DFT results

LiSrIrH6 (F-43m) by LDA -> total magnetic moment per atom 0.00 μ_B/atom
MgMnBr6 (R3, rhombohedral) by r²SCAN+rVV10 -> total magnetic moment per atom 0.38 μ_B/atom
La8O8Te3Se (P4/mmm, tetragonal) by r2SCAN -> total magnetic moment per atom 0.00 μ_B/atom
molybdic anhydride (I23, cubic) by r²SCAN+rVV10 -> total magnetic moment per atom 0.00 μ_B/atom
FeRuP4 (P21/c, monoclinic) by r2SCAN -> total magnetic moment per atom 0.00 μ_B/atom
Na2AlO2 (R-3m, rhombohedral) by PBEsol -> total magnetic moment per atom 0.00 μ_B/atom
KIn2Sn2 (I4/mmm) by r2SCAN -> total magnetic moment per atom 0.00 μ_B/atom
Na2Sn2O3 (P1, triclinic) by r2SCAN -> total magnetic moment per atom 0.00 μ_B/atom
TeSO5 (Cc) by r²SCAN+rVV10 -> total magnetic moment per atom 0.00 μ_B/atom
potassium indium double tungstate (P-3m1, trigonal) by r2SCAN -> total magnetic moment per atom 0.00 μ_B/atom
Ba3PbS4 (I4/mmm, tetragonal) by r2SCAN -> total magnetic moment per atom 0.00 μ_B/atom
Li8Ca3MgF16 (P4mm) by r2SCAN -> total magnetic moment per atom 0.00 μ_B/atom
AgAuCl4 (I-4) by optB86b-vdW -> total magnetic moment per atom 0.00 μ_B/atom
Tl2Ni3IrTe6 (P-3m1) by r²SCAN+rVV10 -> total magnetic moment per atom 0.00 μ_B/atom
Li6Nd(BO3)3 (P21/c, monoclinic) by r2SCAN (remark: 4f moments left out) -> total magnetic moment per atom 0.00 μ_B/atom
calcium titanosilicate (C2/c, monoclinic) by r²SCAN+rVV10 -> total magnetic moment per atom 0.00 μ_B/atom
Pa2GaSb3 (P-4m2, tetragonal) by r²SCAN+rVV10 -> total magnetic moment per atom 0.00 μ_B/atom
LuAu3 (I4/mmm) by r2SCAN -> total magnetic moment per atom 0.00 μ_B/atom
boron orthophosphate (P21/c, monoclinic) by r²SCAN+rVV10 -> total magnetic moment per atom 0.00 μ_B/atom
Th2NiC2 (I4/mmm, tetragonal) by r2SCAN -> total magnetic moment per atom 0.00 μ_B/atom
Ni2BeGa (Fm-3m, cubic) by r2SCAN -> total magnetic moment per atom 0.00 μ_B/atom
Heusler Co2TiAl (Fm-3m) by r2SCAN -> total magnetic moment per atom 0.00 μ_B/atom [experiment: saturation moment per atom 0.177 μB (at 4.2 or 5 K)]
LiWO3(OH) (P-1, triclinic) by r2SCAN -> total magnetic moment per atom 0.00 μ_B/atom
Pt2CuZn (Fm-3m) by r2SCAN -> total magnetic moment per atom 0.00 μ_B/atom